Simulation summary

## digallium pentatelluride in C2/m
SevenNet-0+D3(BJ) (machine-learned potential) results
bulk modulus: 23 GPa

## Ca3Te2Se in Immm
hybrid DFT (HSE06) results
bulk modulus: 42 GPa